Simulation summary

We ran ωB97X-D3(BJ) on gaseous tBuSH⁺ (doublet, cation of: tert-butanethiol) and found that its Hirshfeld spin on the C not bound to H is 0.04 and its integrated spin density on the SH fragment (Hirshfeld partitioning) is 0.86.